Computed values

Task: estimate the GGA-PBEsol result for a slab model of the (010) surface of Ta₅Sn intermetallic (thickness ≈ 14 Å, indexed as {110} in the underlying cubic cell, Nb substituted for the outermost Ta).
Answer: density of electronic states g(E) within roughly 0.2 eV on either side of the Fermi level 1.056 states/eV per atom